monoclinic TiNb2(31-1) surface (space group No. 12) | r²SCAN | surface energy: 2.1 J/m²
tetragonal LiBa2ScO4(001) surface (space group No. 123) | r2SCAN+U | surface energy: 1.0 J/m²
CaYMg6 (space group Amm2), (010) surface | r²SCAN | surface energy: 0.8 J/m²
NdCoSi2 (space group Cmcm), (111) surface, no spin | r²SCAN | surface energy: 1.5 J/m²
monoclinic Lu15ScO16Se8(010) surface (space group No. 8) | r²SCAN | surface energy: 1.1 J/m²
cubic MgCu4In(100) surface (space group No. 216), another cut | GGA-PBEsol | surface energy: 1.5 J/m²
YSn2 (space group Cmcm), (131) surface | GGA-PBEsol | surface energy: 1.0 J/m²
tetragonal Pd8Se(310) surface (space group No. 139) | r²SCAN | surface energy: 1.2 J/m²
orthorhombic CuMg2GaS4(100) surface (space group No. 31) | r²SCAN | surface energy: 0.6 J/m²
triclinic NaBi4Cu3W8O32(013) surface (space group No. 2) | r²SCAN | surface energy: 0.5 J/m²
tetragonal Pt5SnP(112) surface (space group No. 123) | r²SCAN | surface energy: 1.1 J/m²
MgZn2-type ZrTc2(20-21) surface | GGA-PBEsol | surface energy: 2.8 J/m²
tetragonal LiZrGe(001) surface (space group No. 129) | r²SCAN | surface energy: 1.1 J/m²
tetragonal MgCu8(301) surface (space group No. 139) | r²SCAN | surface energy: 1.4 J/m²
rhombohedral RbLi6TaO6(10-11) surface (space group No. 166) | r2SCAN+rVV10 (remark: may be polar) | surface energy: 1.1 J/m²
monoclinic Cu2CdSiTe2S2(100) surface (space group No. 5) | r²SCAN | surface energy: 0.3 J/m²
TaW7 (space group Im-3m), (321) surface | r²SCAN | surface energy: 3.8 J/m²
triclinic Gd8GaAl7O24(021) surface (space group No. 2) | r²SCAN | surface energy: 1.6 J/m²
monoclinic Sr4Ti5Si4O22(311) surface (space group No. 12) | r²SCAN | surface energy: 1.1 J/m²
Zr2ZnGa3 (space group Cm), (20-1) surface | r²SCAN | surface energy: 1.5 J/m²
triclinic Co2Sn13(010) surface (space group No. 2), no spin | r²SCAN | surface energy: 0.6 J/m²
orthorhombic MgIn2GeN4(230) surface (space group No. 31) | r²SCAN | surface energy: 1.6 J/m²
tetragonal LaZrRh(001) surface (space group No. 139) | r2SCAN+rVV10 | surface energy: 1.0 J/m²
Li4Pd3Ga (space group Im-3m), (411) surface | r²SCAN | surface energy: 0.8 J/m²